Within r2SCAN+rVV10, Cl at the Se position paired with a vacancy of Se across the layer in a free-standing 2H-MoSe2 monolayer (remark: a lower bound, as the guest's own compounds aren't counted; not checked against measurements) is found to have a ΔE_f, neutral charge state, Mo-rich, Cl supplied by Cl2 gas of 0.81 eV and a ΔE_f, neutral charge state, Se-rich, Cl supplied by Cl2 gas of 2.85 eV.